Calculated properties

orthorhombic AlO$_{4}$V (Pnc2), neutral O vacancy (next to 1 Al and 1 V), 24-atom simulation cell, with respect to the elemental phases / r2SCAN / E$_{f}$: 4.27 eV
cubic AgCl$_{6}$Cs$_{2}$Ir (Fm$\bar{3}$m), (110) facet, 14.2 Å thin film / optB88-vdW / ionization energy: 5.48 eV
hexagonal Ge$_{2}$LaMn$_{3}$ (P6$_{3}$/mmc), (10$\bar{1}$0) facet, 10.5 Å thin film / HSE06 / calculated band gap: 0.00 eV
orthorhombic AlCuSeTe (I2$_{1}$2$_{1}$2$_{1}$), Bi substituting for Se, 1 out of 8 / PBEsol / substitution energy E$_{sub}$: 2.21 eV
CuV2O6 (P-1), (110) surface, 6.4 Å film / PBEsol / surface formation energy: 0.50 J/m²
monoclinic AuI$_{6}$Tl (C2/m), (100) facet, 14.4 Å thin film / PBEsol / surface formation energy: 0.17 J/m²
hexagonal Au$_{3}$BaGa$_{2}$ (P6/mmm) / PBEsol (remark: doubtful: it relaxed to a cell whose proportions differ from the given one's by over 8%) / near-Fermi-level density of states (DOS, window half-width ≈ 0.4 eV): 0.463 states/eV per atom
wurtzite-stannite Cu$_{2}$HgSe$_{4}$Si, Te substituting for Hg, 1 out of 4 / HSE06 / calculated width of the largest electronic gap close to E$_{F}$: 0.497 eV / calculated HOMO-LUMO gap: 0.497 eV / net μ$_{spin}$ per cell: 2 Bohr magnetons / largest single-site spin moment (m$_{max}$): 0.565 Bohr magnetons
tetragonal Hf$_{5}$RhSb$_{2}$ (I4/mcm), (101) facet, 12.2 Å thin film / r2SCAN+SOC / near-Fermi-level density of states (DOS, window half-width ≈ 0.2 eV): 0.874 states/eV per atom
trigonal PPd$_{2}$ (P31m), neutral Pd vacancy (4-fold site), supercell of 27 atoms / PBEsol / mean outward relaxation of the nearest neighbours around the defect: -0.082 Å / maximum displacement of a host atom from its unrelaxed position: 0.371 Å
monoclinic Cl$_{3}$RbSn (P2$_{1}$/m), (100) facet, 22.0 Å thin film / r2SCAN / conduction band minimum below the vacuum level: 2.54 eV
tetragonal GaSb$_{3}$Zr$_{2}$ (P$\bar{4}$m2), neutral Zr-on-Sb antisite defect (9-fold site), supercell of 24 atoms / optB88-vdW / near-Fermi-level density of states (DOS, window half-width ≈ 0.4 eV): 0.562 states/eV per atom
monoclinic Pt$_{2}$SSe$_{5}$Sn (Cm) / rVV10 / atomic volume: 23.2 Å³ per atom
trigonal S$_{7}$SeV$_{2}$W$_{2}$ (P3m1), As substituting for S (site 6 of 7), 1 out of 21 / HSE06+D3(BJ) / near-Fermi-level density of states (DOS, window half-width ≈ 0.4 eV): 0.153 states/eV per atom / spin polarization near E$_{F}$: 31.68 % / net μ$_{spin}$ per cell: 5.151 Bohr magnetons / largest single-site spin moment (m$_{max}$): 1.164 Bohr magnetons
tetragonal Br$_{3}$NbO (P$\bar{4}$2$_{1}$m), neutral Nb vacancy, supercell of 40 atoms / r2SCAN+D3(BJ) / maximum displacement of a host atom from its unrelaxed position: 2.512 Å
cubic Te (Pm$\bar{3}$m), (001) facet, 16.2 Å thin film / LDA / work function Φ: 4.80 eV [lab value: Te (P3121): work function = 4.7 eV (polycrystal, preferred literature value)]
La6As3Bi2Sb (C2/m) / PBEsol / mean nearest-neighbour (NN) distance of bismuth for a coordination number of 6: 3.172 Å / mean nearest-neighbour (NN) distance of antimony for a coordination number of 6: 3.147 Å
HfNbS$_{8}$Sn$_{2}$, neutral Sn vacancy (site 2 of 2) in a sheet, supercell of 36 atoms / PBEsol / near-Fermi-level density of states (DOS, window half-width ≈ 0.4 eV): 0.265 states/eV per atom
orthorhombic H$_{4}$O$_{4}$P$_{2}$Zn (Pmma), neutral Zn vacancy, 44-atom simulation cell, with respect to the elemental phases / optB88-vdW (remark: doubtful: it includes the strain energy of another functional's geometry) / E$_{f}$: 6.78 eV
LaRhAl5 (P4/mmm), neutral La vacancy, 28-atom cell / r2SCAN / near-Fermi-level density of states (DOS, window half-width ≈ 0.4 eV): 0.336 states/eV per atom
tetragonal Ga$_{3}$MgPt$_{4}$Sr$_{2}$ (P$\bar{4}$m2), neutral Pt-on-Ga antisite defect (8-fold site), supercell of 40 atoms / PBEsol / near-Fermi-level density of states (DOS, window half-width ≈ 0.4 eV): 0.429 states/eV per atom
orthorhombic CrO$_{8}$SbSc$_{2}$ (Cmmm), Hf substituting for Sc, 1 out of 8 / DD-RSH-CAM (remark: doubtful) / calculated width of the largest electronic gap close to E$_{F}$: 0.983 eV
Ti3AuN (Cmcm), C substituting for N, 1 in 6 / PBEsol / near-Fermi-level density of states (DOS, window half-width ≈ 0.4 eV): 0.759 states/eV per atom
orthorhombic CdSTe$_{2}$Zn$_{2}$ (C222), Bi substituting for Te, 25% Bi doping / PBEsol / near-Fermi-level density of states (DOS, window half-width ≈ 0.4 eV): 0.177 states/eV per atom